reaction Cu(hfac)(cod)(g) + SiH4(g) → Cu(s) + SiH3OC(CF3)(CHC(CF3)(O))(g) + cod(g) + 1/2 H2(g), cod: 1,5-cyclooctadiene, hfac: hexafluoroacetylacetonate
functional: RPBE//rev-vdW-DF2
remark: this method missed its lab check, putting depositions too far uphill
electronic contribution to the reaction energy: -0.28 eV
Gibbs free energy of reaction at 200 °C and 1 bar partial pressure of each gas: -0.77 eV
Gibbs free energy of reaction at 300 °C and 1 bar partial pressure of each gas: -0.87 eV
Gibbs free energy of reaction at 400 °C and 1 bar partial pressure of each gas: -0.98 eV

OH-terminated m-HfO$_2$(001) (7.6 bridging OH nm⁻²), C atom (in C11H24N3Zr; bonded to 3 H and N; one of 5 alike) of reacted ZrCp(NMe2)3 (turned into C11H24N3Zr (with H from the slab, on Hf and O)), coverage 0.95 per nm²
functional: r2SCAN ΔSCF on r2SCAN+rVV10 geometries
remark: its lab check passed, but had no case like this; other products may be lower
C 1s binding energy (referenced to the vacuum level of the adsorbate-free surface, calibrated to one measured line): 290.75 eV